## Zr2VAuN in P4/mmm, Cr substituting for V, 25% Cr
SOGGA results
DOS within ~0.4 eV of EF: 0.651 states/eV per atom
degree of spin polarisation around EF: 1.21 %
total spin magnetic moment of the cell: 0.626 Bohr magnetons
largest single-site spin moment (m_max): 0.838 Bohr magnetons

## CaMgLa₂ in P4mm, (110) facet, 10.4 Å film
hybrid DFT (HSE06) results
DOS within ~0.2 eV of EF: 0.936 states/eV per atom